Computed values

We ran BLYP+U on a zinc atom occupying a thallium lattice site (Zn_Tl) (site 2 of 2) in LaScTl2Se4 (P2/m, No. 10) (sublattice concentration 1/8) and found that its net magnetic moment of the simulation cell (spin only) is 0.998 Bohr magnetons and its largest local magnetic moment (spin contribution) is 0.213 Bohr magnetons. When a tungsten atom occupying a strontium lattice site (W_Sr) in tetragonal SrTiO3 (I4/mcm, No. 140) (sublattice concentration 1/8) is calculated with EV93, the net magnetic moment of the simulation cell (spin only) is 4 Bohr magnetons. We ran r2SCAN+D3(BJ) on Hf substituting for Mg in wolframite-type MgMoO4 (P2/c) (1 in 4) and found that its net magnetic moment of the simulation cell (spin only) is 2 Bohr magnetons and its largest local magnetic moment (spin contribution) is 0.520 Bohr magnetons. When a neutral missing vanadium atom (Va_V) in VMoF6 (R-3, No. 148) (periodic cell with 32 atoms) is calculated with r2SCAN+rVV10, the net magnetic moment of the simulation cell (spin only) is 15 Bohr magnetons and the largest local magnetic moment (spin contribution) is 1.896 Bohr magnetons. We ran hybrid DFT (HSE06) on a neutral F interstitial in MgNi2O4 (Cmcm) (42-atom cell) and found that its net magnetic moment of the simulation cell (spin only) is 13 Bohr magnetons and its largest local magnetic moment (spin contribution) is 1.263 Bohr magnetons. When a neutral missing silver atom (v_Ag) in Cs2AgAs (Cmcm, No. 63) (periodic cell with 32 atoms) is calculated with DFT (r2SCAN), the net magnetic moment of the simulation cell (spin only) is 1 Bohr magnetons and the largest local magnetic moment (spin contribution) is 0.223 Bohr magnetons. When a titanium atom occupying an indium lattice site (Ti_In) in InGaAlN3 (P63mc, No. 186) (sublattice concentration 1/8) is calculated with DFT (r2SCAN) (remark: doubtful), the net magnetic moment of the simulation cell (spin only) is 0.125 Bohr magnetons and the largest local magnetic moment (spin contribution) is 0.080 Bohr magnetons. When a sulfur atom occupying a chlorine lattice site (S_Cl) in Rb2ZrClBr5 (I4mm, No. 107) (sublattice concentration 1/4) is calculated with DFT (PBEsol), the net magnetic moment of the simulation cell (spin only) is 1 Bohr magnetons and the largest local magnetic moment (spin contribution) is 0.447 Bohr magnetons. When Se substituting for Br in Sr2TeBr2 (P-3m1) (1 in 12) is calculated with r2SCAN+D3(BJ), the net magnetic moment of the simulation cell (spin only) is 1 Bohr magnetons and the largest local magnetic moment (spin contribution) is 0.417 Bohr magnetons. We ran HISS on a neutral missing selenium atom (v_Se) in Cr5Te6Se2 (C2/m, No. 12) (periodic cell with 26 atoms) and found that its net magnetic moment of the simulation cell (spin only) is 30.18 Bohr magnetons and its largest local magnetic moment (spin contribution) is 3.656 Bohr magnetons. When a strontium atom occupying a potassium lattice site (Sr_K) in K2NaMnCl6 (I4/m, No. 87) (sublattice concentration 1/6) is calculated with DFT (PBEsol), the net magnetic moment of the simulation cell (spin only) is 13 Bohr magnetons and the largest local magnetic moment (spin contribution) is 4.075 Bohr magnetons. When a neutral missing nitrogen atom (v_N) (2-fold site) in HPN2 (P212121, No. 19) (periodic cell with 32 atoms) is calculated with mBEEF, the net magnetic moment of the simulation cell (spin only) is 1 Bohr magnetons and the largest local magnetic moment (spin contribution) is 0.225 Bohr magnetons.